Within PBEsol, a (100)-oriented As1 Ga4 In1 Sb4 surface in Imm2 (film thickness 6.5 Å) is found to have a CBM depth below vacuum of 4.66 eV.
Within HSE06, the (110) surface of TaPtAl in F-43m (6.4 Å film) is found to have a work function Φ of 4.49 eV.
a (11-20)-oriented C1 Cr1 Mo2 N2 surface in P-6m2 (film thickness 8.5 Å) was studied in mBEEF, where its density of states within about 0.2 eV of the Fermi energy equals 0.470 states/eV per atom.
Within HSE06, Co3NiCu2 in Pm is found to have a density of states within about 0.4 eV of the Fermi energy of 0.299 states/eV per atom, a near-EF spin polarization of -24.16 % and a largest local spin magnetic moment μ_spin of 2.317 μB.